Computed values

CsVOBr4 [C2] was studied in HSE06 hybrid DFT, where its calculated electronic band gap equals 1.95 eV.
Within HSE12s, MgTa2Sn [P4/mmm] is found to have a calculated electronic band gap of 0.00 eV.
Within OFR2, TiCoNiAl [Pmmm] is found to have a calculated electronic band gap of 0.00 eV.
Ta₃Nb₃As₃SbP₂ [C2, No. 5] was studied in PBEsol+DMFT, where its calculated electronic band gap equals 0.00 eV.
CdZn₄S₃Te₂ [R3m, No. 160] (+1.5% biaxial strain in the (11-20) plane) was studied in revTPSS, where its calculated electronic band gap equals 0.33 eV.
Within r2SCAN meta-GGA, Ge₄S₂SeTe [Cm, No. 8] (remark: doubtful: it relaxed to a cell whose proportions differ from the given one's by over 8%) is found to have a calculated electronic band gap of 0.51 eV.
LaPt₂In₂B [P4/mmm, No. 123] was studied in HSE06 hybrid DFT, where its calculated electronic band gap equals 0.00 eV.
SrO [P63/mmc] (started as P63/mmc) was studied in WC, where its calculated electronic band gap equals 2.53 eV. Experiment gives SrO (Fm-3m) a band gap of 5.77 eV.
Cd3GeI8 [R-3m] (+1% biaxial strain in the (0001) plane) was studied in HSE06 hybrid DFT, where its calculated electronic band gap equals 2.51 eV.
Within sX-LDA, Rh2O3(II)-type In₂O₃ (+0.75% uniaxial strain along [010]) is found to have a calculated electronic band gap of 2.25 eV. In experiments on unstrained In2O3 (bixbyite), the band gap is 2.7 eV (approximate, at zone centre, ARPES).
Mg₃V₂O₈ [Cmce, No. 64] (+1% biaxial strain in the (001) plane) was studied in DD-RSH-CAM, where its calculated electronic band gap equals 6.95 eV. Experimentally, unstrained Mg3V2O8 (Cmce) has an optical gap of 3.85 eV (fundamental absorption boundary, optical absorption).
Within DFT-LDA, 3R-CuAlO₂ is found to have a calculated electronic band gap of 2.00 eV.
Zn₂SnTe₃Se [Cm, No. 8] was studied in HSE06 hybrid DFT, where its calculated electronic band gap equals 0.63 eV.
Within DFT-LDA, LaTiNiAs2 [I-4m2] is found to have a calculated electronic band gap of 0.00 eV.
Within HSE12+SOC, LuMo5 [P4/mmm] (+1% uniaxial strain along [100], other dimensions held) is found to have a calculated electronic band gap of 0.00 eV.
Within HSE06 hybrid DFT, IrCo2Al2Ga [I4/mmm] is found to have a calculated electronic band gap of 0.00 eV.